{"compound": "RhTi3", "space_group": "Pm-3m", "method": "GGA-PBEsol", "volume per atom [Å³ per atom]": 15}